Simulation summary

Compound & Case & Functional & Remark & Result \\
\hline
amorphous Al2O3 with 7.2 OH per nm² & H2 adsorbed on a full inhibitor layer of 2,2,6,6-tetramethyl-3,5-heptanedione (enol) (bound by Hthd + OH* → C11H19O2* + H2O; 1.8 per nm²), 1.11 nm² cell, gas at 10 Pa & transition-state theory on HSE06-D3(BJ)//r2SCAN+rVV10 & r2SCAN+rVV10 missed its lab check on layers' densities and losses; one patch of a glass that a learned potential made; the slab has a lower form & log10 of the equilibrium fractional coverage of the molecular (non-dissociated) precursor state at 250 °C, ignoring its reactions -8.3 \\
amorphous SiO2 with 4.1 OH per nm² & reaction Ru(tmm)(CO)3 → Ru(tmm)(CO)2* + CO (Ru(tmm)(CO)3 = tricarbonyl(trimethylenemethane)ruthenium) at a full inhibitor layer of (dimethylamino)dimethyl(3,3,3-trifluoropropyl)silane (bound by SiMe2(C2H4CF3)(NMe2) + H* → SiC5H10F3* + C2H7N; 2.1 per nm²), less one molecule per cell,, 1.45 nm² cell, gas at 10 Pa & transition-state theory on r2SCAN+rVV10 & not checked against measurements; one patch of a glass that a learned potential made; the slab has a lower form; with estimated vibrations & lg(A/s⁻¹) for the forward reaction of the adsorbed reactant, T = 250 °C 11.9; log10[k(250 °C)/s⁻¹] for the adsorbed precursor state reacting -5.1 \\
(2×1)-O/W(110) with 1/2 ML of O at 3-fold sites & reaction HfCl4 → HfCl3* + Cl* at a full inhibitor layer of aniline (bound by aniline → C6H6N* + ½ H2; 3.5 per nm²), supercell area of 1.70 nm² & r2SCAN+rVV10 & - & reacting Hf–Cl bond distance at the saddle point 3.04 Å; reacting Hf–O bond distance at the saddle point 2.04 Å; reacting Cl–W bond distance at the saddle point 2.53 Å \\
hexagonal-phase La₂O₃(0001) hydroxylated to 10.0 OH groups/nm² & reaction Ru(dmbd)(CO)3 → Ru(dmbd)(CO)2* + CO (Ru(dmbd)(CO)3 = tricarbonyl(2,3-dimethylbutadiene)ruthenium), surface cell area 1.20 nm², p = 10 Pa & transition-state theory on r2SCAN+rVV10 & not checked against measurements; the slab has a lower form; the surface has many forms, and lower ones may exist & Arrhenius activation energy for desorption of the gaseous product at 250 °C 0.17 eV; log10 of the pre-exponential factor for product desorption in s⁻¹ at 250 °C 13.9; decadic logarithm of the rate constant for release of the gaseous product from the surface in s⁻¹ at 250 °C 12.2 \\
clean molybdenum (110) surface & reaction [C4H9S]* + MoO2(acac)2 → acac* + [C4H9S]MoO2(acac) (MoO2(acac)2 = bis(acetylacetonato)dioxomolybdenum) at a full inhibitor layer of butanethiol (bound by BuSH → C4H9S* + ½ H2; 5.9 per nm²), less one molecule per cell,, surface cell area 1.54 nm², p = 10 Pa & transition-state theory on r2SCAN+rVV10 & not checked against measurements; from a constrained structure, not a true saddle; the top may be a constrained point on the way into the layer; with estimated vibrations & lg(A/s⁻¹) for the forward reaction of the adsorbed reactant, T = 250 °C 12.1; log10[k(250 °C)/s⁻¹] for the adsorbed precursor state reacting -16.8 \\
amorphous MoO3 with 4.1 OH per nm² (a model of molybdenum's native oxide), carrying the product of O-H* + Ru(acac)2(CO)2 → O-Ru(acac)(CO)2* + Hacac & reaction Ru(acac)(CO)2* + H2 → RuH(CO)2* + Hacac, surface cell area 1.46 nm², p = 10 Pa & transition-state theory on HSE06-D3(BJ)//r2SCAN+rVV10 & not checked against measurements; a lower path may exist; one patch of a glass that a learned potential made; the precursor's own reaction is doubtful & Arrhenius activation energy of the reaction from the adsorbed state at 250 °C 1.86 eV; log10[k(250 °C)/s⁻¹] for the adsorbed precursor state reacting -6.1; log10 of the backward rate constant (s⁻¹) at 250 °C -6.2; log10 of the reactive uptake coefficient at 250 °C -19.0 \\
clean TiN(100) & Mo(CO)6 adsorbed on a full inhibitor layer of 1,2,4-triazole (bound by triazole → C2H2N3* + ½ H2; 5.6 per nm²), surface cell area 1.78 nm², p = 10 Pa & transition-state theory on rev-vdW-DF2//r2SCAN+rVV10 & not checked against measurements; with estimated vibrations & log10 of the equilibrium fractional coverage of the molecular (non-dissociated) precursor state at 250 °C, ignoring its reactions -8.1 \\
Si(110), with one H on each top Si atom & reaction Si-H* + Hf(MeCp)2Me(OMe) → Si-Hf(MeCp)2(OMe)* + CH4 (Hf(MeCp)2Me(OMe) = methoxo(methyl)bis(methylcyclopentadienyl)hafnium), 1.25 nm² cell, gas at 10 Pa & transition-state theory on HSE06-D3(BJ)//r2SCAN+rVV10 & r2SCAN+rVV10 missed its lab check on sticking probabilities & common logarithm of the net per-site reaction rate in s⁻¹ at 150 °C, competition from other reactions ignored -11.6; common logarithm of the net per-site reaction rate in s⁻¹ at 250 °C, competition from other reactions ignored -9.9; common logarithm of the net per-site reaction rate in s⁻¹ at 350 °C, competition from other reactions ignored -8.7; common logarithm of the net per-site reaction rate in s⁻¹ at 450 °C, competition from other reactions ignored -7.8 \\
clean ruthenium (0001) surface & reaction RuO4 → RuO3* + O* at a full inhibitor layer of octylphosphonic acid (bound by OctPO3H2 → PC8H18O3* + ½ H2; 5.7 per nm²), less one molecule per cell,, supercell area of 1.57 nm² & r2SCAN+rVV10 & not checked against measurements; other bonds change too; the reference layer relaxed to a lower form & ΔE_rxn (separated reactants → adsorbed products) -3.34 eV \\
hydroxylated m-HfO₂(-111) (2.3 terminal OH/nm², 2.3 bridging OH/nm²) & reaction Ru(EtCp)2 → Ru(EtCp)* + EtCp* (Ru(EtCp)2 = bis(ethylcyclopentadienyl)ruthenium), supercell area of 1.31 nm² & HSE06-D3(BJ)//r2SCAN+rVV10 & r2SCAN+rVV10 missed its lab check on barriers & ΔE‡ (from the adsorbed state) 2.82 eV; TS energy relative to separated reactants 1.53 eV \\
amorphous WO3 with 4.1 OH per nm² (a model of tungsten's native oxide), carrying the product of O-H* + Mo(MeCp)(CO)2(NO) → O-Mo(CO)2(NO)* + MeCpH & reaction Mo(CO)2(NO)* + H2 → MoH(CO)2(NO)* + H* (with that H on an atom that held the fragment), 1.46 nm² cell, gas at 10 Pa & transition-state theory on HSE06-D3(BJ)//r2SCAN+rVV10 & not checked against measurements; a lower path may exist; includes a rearrangement of the surface; one patch of a glass that a learned potential made; the path was followed in a higher electronic state; the precursor's own reaction is doubtful; the product can fall back, so it assumes a further step that takes 1 s; with estimated vibrations & common logarithm of the net per-site reaction rate in s⁻¹ at 150 °C, competition from other reactions ignored -20.1; common logarithm of the net per-site reaction rate in s⁻¹ at 250 °C, competition from other reactions ignored -18.0; common logarithm of the net per-site reaction rate in s⁻¹ at 350 °C, competition from other reactions ignored -16.5; common logarithm of the net per-site reaction rate in s⁻¹ at 450 °C, competition from other reactions ignored -15.5 \\
a-Si₃N₄ with an areal density of 4.3 per nm² for NH₂ and 4.3 per nm² for NH & tricarbonyl(trimethylenemethane)ruthenium adsorbed on a full inhibitor layer of pinacolborane (bound by HBpin + H* → BC6H12O2* + H2; 1.7 per nm²), supercell area of 1.16 nm² & transition-state theory on ωB97M-V//r2SCAN+rVV10 & not checked against measurements; one patch of a glass that a learned potential made; the slab has a lower form; with estimated vibrations & common logarithm of k_des in s⁻¹ for the molecularly adsorbed species leaving intact at 150 °C 11.2; common logarithm of k_des in s⁻¹ for the molecularly adsorbed species leaving intact at 250 °C 12.5 \\